| compound | system | method | remark | enthalpy of mixing from the two-dimensional end members VSSe and NbSSe of the same structure type [meV/atom] |
|---|---|---|---|---|
| NbV₃S₄Se₄ | 2D form | MACE-MPA-0 (machine-learned potential) | doubtful: the cell and its end members may not have kept one structure | 9.234 |